Simulation summary

cubic Sr3CaSO3 in Pm-3m was studied in rSCAN (remark: doubtful: the cell and its end members may not have kept one structure), where its enthalpy of mixing ΔH_mix from the Pm-3m end members Sr3CaO4 and Sr3CaS4 equals 281.2 meV/atom.